DFT results

When a Zn_Hf^0 center in Hf-Pd-Zn compound HfPd5Zn (P4/mmm, tetragonal) (28 atoms/cell) is calculated with r2SCAN+D3(BJ)-ATM, the near-Fermi-level density of states (DOS, window half-width ≈ 0.4 eV) is 0.546 states/eV per atom.
We ran r2SCAN+SOC on an In_Sn center (site 1 of 3) in gold tin antimonide AuSn4Sb3 (Pmn21, orthorhombic) (substituted fraction x = 1/16) and found that its near-Fermi-level density of states (DOS, window half-width ≈ 0.4 eV) is 0.198 states/eV per atom.
We ran GGA-PBEsol on a Zr_Fe^0 center in Sc-Zr-Fe compound ScZr2Fe (P4mm, tetragonal) (32 atoms/cell) and found that its near-Fermi-level density of states (DOS, window half-width ≈ 0.4 eV) is 1.135 states/eV per atom, its spin polarization near the Fermi level is 0.07 %, its M_tot per cell is 0.632 μ_B and its maximum local spin moment is 0.193 μ_B.
When a Lu_La center in La-Zn-Al compound La2Zn3Al6 (P31m, trigonal) (substituted fraction x = 1/6) is calculated with rev-vdW-DF2, the near-Fermi-level density of states (DOS, window half-width ≈ 0.4 eV) is 0.284 states/eV per atom.
When a S_Sb center (next to 2 Ga and 2 In) in Ga4InP2Sb3 (Cm, monoclinic) (substituted fraction x = 1/9) is calculated with GGA-PBEsol, the near-Fermi-level density of states (DOS, window half-width ≈ 0.4 eV) is 0.169 states/eV per atom.
We ran GGA-PBEsol on a W_Ir center in CsCl-type AlIr (substituted fraction x = 1/16) (remark: doubtful: a missing or small moment may come from starting with too little spin, or none) and found that its near-Fermi-level density of states (DOS, window half-width ≈ 0.4 eV) is 0.273 states/eV per atom.
When a Cd_Au center in Zr-Au-Ag compound Zr2AuAg (I4/mmm, tetragonal) (substituted fraction x = 1/8) is calculated with DFT-LDA, the near-Fermi-level density of states (DOS, window half-width ≈ 0.4 eV) is 0.958 states/eV per atom.
When a H_i^0 center in Zr-Ti-Mo-Ir compound ZrTiMoIr (F-43m, cubic) (32 atoms/cell) is calculated with MS-B86bl, the near-Fermi-level density of states (DOS, window half-width ≈ 0.4 eV) is 0.692 states/eV per atom.
We ran DFT-LDA on a Pt_Fe center (site 4 of 4) in Fe-Co-Ni compound Fe7Co5Ni2 (P4/mmm, tetragonal) (doped with 14.3% platinum) and found that its near-Fermi-level density of states (DOS, window half-width ≈ 0.4 eV) is 1.098 states/eV per atom, its spin polarization near the Fermi level is -61.40 %, its M_tot per cell is 26.38 μ_B and its maximum local spin moment is 2.701 μ_B.
We ran GGA-PBEsol on Fe substituting for Co (site 3 of 3) in Co3NiSi4 (P4/mmm) (16.7% Fe) and found that its near-Fermi-level density of states (DOS, window half-width ≈ 0.4 eV) is 0.640 states/eV per atom, its spin polarization near the Fermi level is -19.26 %, its M_tot per cell is 2.597 μ_B and its maximum local spin moment is 0.994 μ_B.
We ran r2SCAN meta-GGA on Ba2Pd6BSb (C2/m) (remark: doubtful: the average over energy may be far from the value at the Fermi level itself, and can even change the other way) and found that its near-Fermi-level density of states (DOS, window half-width ≈ 0.4 eV) is 0.479 states/eV per atom.
When the barium palladium germanide BaPd3Ge (Imma, orthorhombic) is calculated with r2SCAN+SOC, the near-Fermi-level density of states (DOS, window half-width ≈ 0.4 eV) is 0.399 states/eV per atom.
When a neutral Ga-on-Zr antisite (8-fold site) in Zr3Ru4Ga (P4/mmm) (32-atom cell) is calculated with GGA-PBEsol, the near-Fermi-level density of states (DOS, window half-width ≈ 0.4 eV) is 0.379 states/eV per atom.
When the molybdenum vanadium rhenium telluride Mo2VReTe8 (Pmm2, orthorhombic) is calculated with r2SCAN meta-GGA, the near-Fermi-level density of states (DOS, window half-width ≈ 0.4 eV) is 0.307 states/eV per atom, the spin polarization near the Fermi level is -2.02 % and the maximum local spin moment is 1.282 μ_B.
When a V_W^0 center in W-Mo-Sn compound WMoSn (I4/mmm, tetragonal) (30 atoms/cell) is calculated with r2SCAN meta-GGA, the near-Fermi-level density of states (DOS, window half-width ≈ 0.4 eV) is 0.454 states/eV per atom.
We ran r2SCAN meta-GGA on the Rh-Pt compound RhPt (P4/nmm, tetragonal) and found that its near-Fermi-level density of states (DOS, window half-width ≈ 0.4 eV) is 1.433 states/eV per atom.